Calculated properties

Ge3SiO8 in Cmmm by evGW0 -> computed band gap E$_{g}$ 5.57 eV
Y$_{4}$As$_{2}$Te$_{3}$ in P$\bar{3}$m1, No. 164 by HSE06 -> computed band gap E$_{g}$ 0.54 eV
NiGeO$_{3}$ in R$\bar{3}$, No. 148 by HSE06 -> computed band gap E$_{g}$ 4.76 eV
La4Ni3 in I-43d by PBEsol -> computed band gap E$_{g}$ 0.00 eV
gallium oxide (GaO) in Pnnm, No. 58 by HSE06 -> computed band gap E$_{g}$ 2.61 eV
Sr10As2Se7 in P21/c by HSE06 -> computed band gap E$_{g}$ 1.92 eV
gallium technetium nitride (Ga$_{3}$TcN$_{4}$) in Pmn2$_{1}$, No. 31 by HSE06 -> computed band gap E$_{g}$ 1.08 eV
Hg$_{5}$Cd$_{12}$SnSe$_{6}$S$_{12}$ in Cm, No. 8 by DD-r2SCANH with spin-orbit coupling -> computed band gap E$_{g}$ 1.16 eV
MgAl2O4 in I41/amd by HSE06 -> computed band gap E$_{g}$ 7.08 eV
MnHg$_{8}$P$_{14}$S in Cm, No. 8 by HSE06 -> computed band gap E$_{g}$ 0.00 eV
monoclinic BiScO$_{3}$ by r2SCAN+rVV10 -> computed band gap E$_{g}$ 3.14 eV
gadolinium nickel hafnium oxide (Gd$_{4}$NiHf$_{2}$O$_{12}$) in P1, No. 1 by r2SCAN -> computed band gap E$_{g}$ 1.48 eV
Mg$_{3}$B$_{2}$N$_{4}$ in C222, No. 21 by HSE06 -> computed band gap E$_{g}$ 3.83 eV
lanthanum cerium nickel oxide (La$_{2}$CeNiO$_{6}$) in P4/mmm, No. 123 by r2SCAN+U -> computed band gap E$_{g}$ 1.71 eV
cadmium indium phosphide (Cd$_{7}$InP$_{16}$) in P1, No. 1 by r2SCANh -> computed band gap E$_{g}$ 1.07 eV
intermetallic Mg$_{12}$Pt$_{11}$Zn$_{4}$ in R$\bar{3}$m, No. 166, spin-unpolarized by r2SCAN -> computed band gap E$_{g}$ 0.00 eV
lanthanum scandium selenide (LaScSe$_{3}$) in Pnma, No. 62 by HSE06 -> computed band gap E$_{g}$ 2.24 eV
Al3S4Cl in C2 by HSE06 -> computed band gap E$_{g}$ 3.39 eV
strontium bismuth oxide (Sr$_{4}$Bi$_{6}$O$_{19}$) in I23, No. 197 by HSE06 -> computed band gap E$_{g}$ 1.53 eV
BeGeAs2 in P41212 by G0W0 with spin-orbit coupling -> computed band gap E$_{g}$ 1.04 eV
sodium aluminum sulfide (NaAlS$_{2}$) in P$\bar{4}$m2, No. 115 by r2SCAN+rVV10 -> computed band gap E$_{g}$ 2.98 eV
titanium vanadium oxide (TiV$_{9}$O$_{25}$) in P$\bar{1}$, No. 2 by r2SCAN+U -> computed band gap E$_{g}$ 0.76 eV
scandium cobalt antimonide (Sc$_{12}$Co$_{6}$Sb) in Im$\bar{3}$, No. 204 by r2SCAN -> computed band gap E$_{g}$ 0.00 eV
Sm$_{6}$Ge$_{2}$RuS$_{14}$ in P3, No. 143 by HSE06 (remark: 4f levels left out) -> computed band gap E$_{g}$ 2.22 eV
barium tin sulfide (BaSnS$_{2}$) in C2/c, No. 15 by PBEsol -> computed band gap E$_{g}$ 1.04 eV; vs expt.: BaSnS2 (monoclinic, P21/c): band gap 2.4 eV
nickel tantalum oxide (NiTa$_{2}$O$_{6}$) in P321, No. 150 by r2SCANh -> computed band gap E$_{g}$ 4.10 eV
Ba$_{2}$ThSb$_{2}$O in Immm, No. 71 by HSE06 -> computed band gap E$_{g}$ 0.00 eV
Zn11Fe4PtI32 in P1 by HSE06 -> computed band gap E$_{g}$ 2.24 eV
CaBeAlPN$_{4}$ in P3$_{1}$, No. 144 by HSE06 -> computed band gap E$_{g}$ 4.95 eV
scheelite-type AgReO$_{4}$ by r2SCAN+rVV10 -> computed band gap E$_{g}$ 2.28 eV
Y$_{3}$AlSi$_{5}$ON$_{10}$ in P2, No. 3 by r2SCAN0 -> computed band gap E$_{g}$ 5.29 eV
aluminum nitride (AlN) in Pm$\bar{3}$n, No. 223 by HSE06 -> computed band gap E$_{g}$ 3.95 eV; vs expt.: AlN (phase not stated): band gap 6.2 eV (extrapolated to 0 K, Varshni fit)